Calculated properties

## Hf2ZrIr6Pt3 (C2/m), +1.5% biaxial strain in the (001) plane
PET-OMat-S (machine-learned potential) results
lowest optical-branch frequency at the BZ center (negative for an imaginary mode): 81.37 cm⁻¹

## GeHgMg2 (Fm-3m, #225)
LDA results
lowest optical-branch frequency at the BZ center (negative for an imaginary mode): 72.72 cm⁻¹

## BaPtSn2Tl (Imm2, #44)
GGA-PBEsol results
lowest optical-branch frequency at the BZ center (negative for an imaginary mode): 43.98 cm⁻¹

## SiGe3 (R3m), +3% biaxial strain in the (0001) plane, other dimensions held
MACE-MPA-0 (machine-learned potential) results
lowest optical-branch frequency at the BZ center (negative for an imaginary mode): 57.66 cm⁻¹

## Ga2Al3P4As (Imm2), at 4 GPa
r²SCAN results
lowest optical-branch frequency at the BZ center (negative for an imaginary mode): 79.94 cm⁻¹

## fct CoPt
AM05 results
lowest optical-branch frequency at the BZ center (negative for an imaginary mode): 179.7 cm⁻¹

## AuGaNi2 (P4/mmm, #123), +2.4% biaxial strain parallel to (001), zero out-of-plane strain
r²SCAN results
lowest optical-branch frequency at the BZ center (negative for an imaginary mode): 84.27 cm⁻¹

## AlPbRe (I4mm, #107)
WC results
lowest optical-branch frequency at the BZ center (negative for an imaginary mode): 102.5 cm⁻¹

## CmPt2 (Fd-3m, #227)
r²SCAN results
lowest optical-branch frequency at the BZ center (negative for an imaginary mode): 42.06 cm⁻¹

## Mg3WP3 (Cmcm)
r²SCAN results
lowest optical-branch frequency at the BZ center (negative for an imaginary mode): -48.86 cm⁻¹

## Sr2Ca4TeSe5 (C2)
GGA-PBEsol results
lowest optical-branch frequency at the BZ center (negative for an imaginary mode): 80.57 cm⁻¹

## ClCuK2 (Cmcm, #63), in the unit cell of K2CuBr
r²SCAN results
remark: doubtful: a control may not isolate what it is meant to, or may not be quite as described
lowest optical-branch frequency at the BZ center (negative for an imaginary mode): 29.93 cm⁻¹